Q: What does PET-OMat-S+D3(BJ) (machine-learned potential) give for a niobium-for-hafnium substitution (Nb_Hf) in SnZr2HfSe8 (P-3m1, no. 164) (1 in 4)?
A: The substitution energy is 2.07 eV.

Task: estimate the DFT-LDA result for a two-dimensional crystal of 1T-CoSe2 (1 layer).
Answer: cleavage energy 0.70 J/m2

Task: estimate the r2SCAN meta-GGA result for Hg substituting for Ag in Ag2CdSnS3Se (Cm) (1 in 8).
Answer: lattice constant a 8.319 Å, lattice constant b 8.232 Å, lattice constant c 7.304 Å, mean distance from the doped site to its 4 nearest neighbours 2.614 Å and change in volume per atom 1.456 %

Task: estimate the HSE06 hybrid DFT result for a molybdenum-for-tungsten substitution (Mo_W) in W2Ta3 (I4/mmm, no. 139) (1 in 10).
Answer: density of states within about 0.4 eV of the Fermi level 0.768 states/eV per atom